| compound | theory | hole barrier from As2Te3 into K2PtS2 [eV] | electron barrier from K2PtS2 into As2Te3 [eV] |
|---|---|---|---|
| film of As2Te3 (201) on K2PtS2 (001) | r²SCAN+rVV10 with HSE06 band edges | -0.220 | -1.96 |